First-principles data

## wurtzite zinc oxide (P6₃mc), defect pair of nitrogen at the oxygen position and a lithium interstitial (N_O–Liᵢ), q = 0, point group Cs
r2SCAN results
mean separation of the defect's nitrogen atom from 4 neighbouring zinc atoms: 1.944 Å
mean separation of the defect's lithium atom from 2 neighbouring oxygen atoms: 1.910 Å
total magnetic moment (spin contribution): 0 μB